Simulation summary

orthorhombic SiAs2 was studied in G0W0 from r2SCAN, where its theoretical minimum direct gap minus fundamental gap from G0W0, excluding exciton binding equals 0.12 eV.
MgGeAs2 [I-42d] was studied in G0W0 from r2SCAN, where its theoretical minimum direct gap minus fundamental gap from G0W0, excluding exciton binding equals 0.00 eV.
PbMgF6 [R-3] was studied in G0W0 from r2SCAN, where its theoretical minimum direct gap minus fundamental gap from G0W0, excluding exciton binding equals 0.06 eV.
Within G0W0 from r2SCAN, InAl3As4 [P-43m] is found to have a theoretical minimum direct gap minus fundamental gap from G0W0, excluding exciton binding of 0.00 eV.